DFT results

When a free-standing (-101) film of 8 cation layers cut from monoclinic (P21/c) HfO2 (with 3 HCl taken up on each face per 35 Å² cell) is calculated with r2SCAN+rVV10 (remark: not checked against measurements), the average Bader charge of 3-fold coordinated surface O is -1.29 e, the ⟨d_M–H2O⟩ for 1-coordinate surface H2O is 2.20 Å and the ⟨q_Bader⟩ of μ_1-H2O at the surface is 0.05 e.